First-principles data

Calculations on the (001) surface plane of ullmannite-type IrBiSe (slab thickness = 12.6 Å) with HSE06 yield a γ_surf of 1.02 J m-2.
With r2SCAN, we obtain for a neutral aluminum antisite on the yttrium site in Y2Cu3Zn4Al (space group P-4m2) (40-atom host supercell) a density of states within about 0.4 eV of the Fermi energy of 0.469 states/eV per atom.
Calculations on Ca4LaSe5 (space group I4/mmm) with PBEsol yield an elastic constant C33 of 129.9 GPa, an elastic constant C44 of 25.30 GPa, a polycrystalline Poisson's ratio ν (Hill average) of 0.245, a polycrystalline longitudinal sound velocity of 4.823 km s⁻¹, a transverse sound velocity vt of the polycrystalline aggregate of 2.802 km s⁻¹ and a θD^el of 313.6 K.
With BEEF-vdW, we obtain for lithium incorporated on the chromium sublattice in L12-ordered CrPt3 (sublattice concentration 1/8) a density of states within about 0.4 eV of the Fermi energy of 1.142 states/eV per atom, a degree of spin polarisation around EF of 49.70 %, a total spin magnetic moment of the cell of 18.04 μB and a maximum local spin moment of 2.767 μB.
Calculations on the neutral selenium self-interstitial in Ca2Al2Se5 (space group P-3m1) (36-atom supercell, referenced to the pure elements) with rev-vdW-DF2 yield an energy of formation of 1.36 eV.
With HSE06, we obtain for a neutral H interstitial in LaRuRhAs2 (space group I-4m2) (25-atom cell, from the pure elements) (remark: doubtful: it includes the strain energy of another functional's geometry) an energy of formation of 0.40 eV.
Calculations on RuIrCo (space group I4mm) with PBEsol yield a density of states within about 0.4 eV of the Fermi energy of 1.220 states/eV per atom and a degree of spin polarisation around EF of -4.04 %.
With PBEsol, we obtain for a neutral indium vacancy defect (site 2 of 4) in In4Ga3BP8 (space group P2) (32-atom supercell, referenced to the pure elements) (remark: doubtful) an energy of formation of 3.70 eV.
With PBEsol, we obtain for germanium incorporated on the niobium sublattice in fergusonite lutetium niobate (sublattice concentration 1/4) a total spin magnetic moment of the cell of 0.995 μB and a maximum local spin moment of 0.150 μB.
With LDA, we obtain for Nb5MoC6 (space group P-62m) a density of states within about 0.4 eV of the Fermi energy of 0.724 states/eV per atom.
Calculations on Mg5Pt6Al (space group Immm) with HISS yield a density of states within about 0.4 eV of the Fermi energy of 0.178 states/eV per atom.
With mTASK, we obtain for fluorine incorporated on the oxygen sublattice (site 5 of 12) in rubidium hydrogen selenate (RbHSeO4) (space group P1) (4.17% F doping) a total spin magnetic moment of the cell of 1.003 μB and a maximum local spin moment of 0.243 μB.